DFT results

formula	space group	method	ΔE$_f$ [eV/atom]
Pt5Ag3	C2/m	DFT (r2SCAN)	-0.01
ZrInRbBr$_6$	No. 163	r2SCAN+rVV10	-1.49
CuBiCsCl$_6$	No. 5	r2SCAN+U+rVV10	-1.26
ReBa$_2$O$_3$N	No. 63	DFT (r2SCAN)	-2.17
ScK$_2$Cl$_5$	No. 62	r2SCAN+rVV10	-2.44
Y5Rh4Pd	P4/mmm	DFT (r2SCAN)	-0.88
ScCu$_6$O$_8$Cl	No. 225	DFT (r2SCAN)	-1.28
TaPaBaS$_6$	No. 163	r2SCAN+rVV10	-1.66